Simulation summary

tetragonal Nb3Mn2Ag [P4/mmm, #123] by r²SCAN → frequency of the lowest Γ-point optical mode (negative values denote imaginary frequencies) 75.80 cm-1
rhombohedral Mo7Co6 [R-3m, #166] by MACE-MPA-0 (machine-learned potential) → frequency of the lowest Γ-point optical mode (negative values denote imaginary frequencies) 81.82 cm-1
hexagonal KPuCO5 [P6_3/mmc, #194] by MACE-MPA-0 (machine-learned potential) → frequency of the lowest Γ-point optical mode (negative values denote imaginary frequencies) 34.40 cm-1
orthorhombic Co4CuNiAl2 [Cmmm, #65] by MACE-MPA-0 (machine-learned potential) → frequency of the lowest Γ-point optical mode (negative values denote imaginary frequencies) 53.17 cm-1
Hf3Zr2SSe9 [P3m1] by PET-OMat-S+D3(BJ) (machine-learned potential) → frequency of the lowest Γ-point optical mode (negative values denote imaginary frequencies) 16.23 cm-1
tetragonal Ti4VSn3 [I4/mmm, #139] by GGA-PBEsol → frequency of the lowest Γ-point optical mode (negative values denote imaginary frequencies) 96.95 cm-1
trigonal Pd9Pb2Ge [P-3m1, #164] by PET-OMat-S (machine-learned potential) → frequency of the lowest Γ-point optical mode (negative values denote imaginary frequencies) -38.33 cm-1
tetragonal MnSiAl2 [I4/mmm, #139] by GGA-PBEsol → frequency of the lowest Γ-point optical mode (negative values denote imaginary frequencies) 192.6 cm-1